Simulation summary

DFT (PBEsol) predicts that Mg2ZnO3 in Immm ((001)-plane biaxial strain: +3%) has a maximum first-shell Zn–neighbour separation r_max of 2.178 Å and a strain component in the direction normal to (001) of -1.560 %. DFT (PBEsol) predicts that ordered ZnS0.5Se0.5 in Cm ((100)-plane biaxial strain: +0.5%) has a maximum first-shell Zn–neighbour separation r_max of 2.448 Å and a strain component in the direction normal to (100) of -0.324 %. DFT (PBEsol) predicts that CdZnSnO4 in Imma (uniaxial strain ∥ [100]: -3%) has a maximum first-shell Zn–neighbour separation r_max of 2.058 Å and an average lateral strain of 0.896 %. DFT (PBE) predicts that ordered Mg0.5Zn0.5O in Cm (uniaxial strain ∥ [100]: +1%) has a maximum first-shell Zn–neighbour separation r_max of 2.021 Å and an average lateral strain of -0.321 %.